Within DFT-r2SCAN, SrPtP2O7 in Imma is found to have a density of states effective mass for electrons of 6.4 m0, a N_C (300 K) of 4.1e+20 cm^-3, a gap to the next-higher conduction band of 0.24 eV, an effective mass of a hole (m*_h) of 0.51 m0, a m_h* (DOS) of 5.2 m0 and an effective density of states in the valence band at 300 K of 2.9e+20 cm^-3.
sodium tetratungstate (Na2W4O13) in C2/m was studied in DFT-r2SCAN, where its density of states effective mass for electrons equals 2.2 m0, its N_C (300 K) equals 8.1e+19 cm^-3, its gap to the next-higher conduction band equals 0.83 eV, its effective mass of a hole (m*_h) equals 3.6 m0, its m_h* (DOS) equals 8.0 m0 and its effective density of states in the valence band at 300 K equals 5.7e+20 cm^-3.
Ag2Cr2TiS6 in P-31m was studied in DFT-r2SCAN, where its density of states effective mass for electrons equals 4.5 m0, its N_C (300 K) equals 2.4e+20 cm^-3, its separation between the lowest conduction band and the next one of the same spin equals 0.00 eV, its effective mass of a hole (m*_h) equals 0.46 m0, its m_h* (DOS) equals 1.2 m0 and its effective density of states in the valence band at 300 K equals 3.3e+19 cm^-3.
Within r2SCAN+rVV10, La3AuS6 in P-1 is found to have a density of states effective mass for electrons of 2.2 m0, a N_C (300 K) of 8.3e+19 cm^-3, a gap to the next-higher conduction band of 1.80 eV, an effective mass of a hole (m*_h) of 1.1 m0, a m_h* (DOS) of 4.6 m0 and an effective density of states in the valence band at 300 K of 2.4e+20 cm^-3.
Within r2SCAN+rVV10, C21H16OS in P-1 is found to have a density of states effective mass for electrons of 6.9 m0, a N_C (300 K) of 4.5e+20 cm^-3, a gap to the next-higher conduction band of 0.01 eV, an effective mass of a hole (m*_h) of 5.6 m0, a m_h* (DOS) of 5.4 m0 and an effective density of states in the valence band at 300 K of 3.1e+20 cm^-3.
Within r2SCAN+U, Tl3NiMn2Cl9 in P-3m1 is found to have a density of states effective mass for electrons of 4.4 m0, a N_C (300 K) of 2.3e+20 cm^-3, a separation between the lowest conduction band and the next one of the same spin of 0.23 eV, an effective mass of a hole (m*_h) of 3.9 m0, a m_h* (DOS) of 10 m0 and an effective density of states in the valence band at 300 K of 8.2e+20 cm^-3.
CuHPO3·2H2O in P212121 was studied in DFT-r2SCAN, where its density of states effective mass for electrons equals 12 m0, its N_C (300 K) equals 9.8e+20 cm^-3, its separation between the lowest conduction band and the next one of the same spin equals 0.00 eV, its effective mass of a hole (m*_h) equals 9.4 m0, its m_h* (DOS) equals 13 m0 and its effective density of states in the valence band at 300 K equals 1.2e+21 cm^-3.
Within r2SCAN+rVV10, HgGaAlSe4 in I-4 is found to have a density of states effective mass for electrons of 0.17 m0, a N_C (300 K) of 1.8e+18 cm^-3, a gap to the next-higher conduction band of 1.98 eV, an effective mass of a hole (m*_h) of 0.75 m0, a m_h* (DOS) of 1.5 m0 and an effective density of states in the valence band at 300 K of 4.4e+19 cm^-3.
Within r2SCAN+rVV10, Li4I3Br in Pmn21 is found to have a density of states effective mass for electrons of 0.37 m0, a N_C (300 K) of 5.6e+18 cm^-3, a gap to the next-higher conduction band of 0.83 eV, an effective mass of a hole (m*_h) of 2.9 m0, a m_h* (DOS) of 5.7 m0 and an effective density of states in the valence band at 300 K of 3.4e+20 cm^-3.
Ba2TiTaO6 in Immm was studied in r2SCAN+U, where its density of states effective mass for electrons equals 1.3 m0, its N_C (300 K) equals 3.6e+19 cm^-3, its separation between the lowest conduction band and the next one of the same spin equals 0.05 eV, its effective mass of a hole (m*_h) equals 3.3 m0, its m_h* (DOS) equals 4.7 m0 and its effective density of states in the valence band at 300 K equals 2.5e+20 cm^-3.
Ca2ScMoO6 in P21/c was studied in r2SCAN+U, where its density of states effective mass for electrons equals 0.96 m0, its N_C (300 K) equals 2.4e+19 cm^-3, its separation between the lowest conduction band and the next one of the same spin equals 0.00 eV, its absolute energy difference between the majority- and minority-spin conduction band edges equals 0.53 eV, its effective mass of a hole (m*_h) equals 2.7 m0 and its m_h* (DOS) equals 2.0 m0.
LaHTe in P-6m2 was studied in DFT-r2SCAN, where its density of states effective mass for electrons equals 0.37 m0, its N_C (300 K) equals 5.7e+18 cm^-3, its gap to the next-higher conduction band equals 1.16 eV, its effective mass of a hole (m*_h) equals 0.63 m0, its m_h* (DOS) equals 0.80 m0 and its effective density of states in the valence band at 300 K equals 1.8e+19 cm^-3.